First-principles data

crystal & system & method & remark & result \\
\hline
amorphous SiO2 surface bearing 4.1 OH groups per nm² & reaction O-H* + HfCp2Cl2 → O-Hf(C5H5)Cl2* + CpH (HfCp2Cl2 = dichlorobis(cyclopentadienyl)hafnium) at a full inhibitor layer of (dimethylamino)trimethylsilane (bound by SiMe3(NMe2) + H* → SiC3H9* + C2H7N; 2.8 per nm²), less one molecule per cell,, 1.45 nm² cell & r2SCAN+rVV10 & one patch of a glass that a learned potential made; the slab has a lower form & Bader partial charge on the reacting O atom in the transition-state structure -1.49 e; Bader partial charge on the reacting H atom in the transition-state structure 0.43 e; Bader partial charge on the reacting Hf atom in the transition-state structure 2.38 e; Bader partial charge on the reacting C atom in the transition-state structure -0.20 e \\
fluorinated α-Al2O3(1-102), with 8.2 terminal F and 8.2 bridging F per nm² & etch step *AlF3 + HF(g) → *AlF3-F + H (on 1 O) (HF splitting its H-F bond), 1.22 nm² cell & r2SCAN+rVV10 & the saddle covers only a later part of the step; the surface is metastable, as it has a lower form; charges from the smooth valence density & q_Bader(reacting O) at the TS -1.59 e; q_Bader(reacting Al) at the TS 2.54 e; q_Bader(reacting F) at the TS -0.78 e; q_Bader(reacting H) at the TS 0.71 e \\
amorphous HfO2 surface bearing 6.7 OH groups per nm² & reaction O-[C4H12NSi]* + Hf(MeCp)2Me2 → O-Hf(MeCp)2Me* + [C4H12NSi]Me (Hf(MeCp)2Me2 = dimethylbis(methylcyclopentadienyl)hafnium) at a full inhibitor layer of bis(dimethylamino)dimethylsilane (bound by SiMe2(NMe2)2 + H* → SiC4H12N* + C2H7N; 1.7 per nm²), less one molecule per cell,, 1.19 nm² cell & r2SCAN+rVV10 & an unconfirmed saddle; one patch of a glass that a learned potential made; other bonds change too & Bader partial charge on the reacting O atom in the transition-state structure -1.54 e; Bader partial charge on the reacting Si atom in the transition-state structure 2.97 e; Bader partial charge on the reacting Hf atom in the transition-state structure 2.20 e; Bader partial charge on the reacting C atom in the transition-state structure -0.53 e \\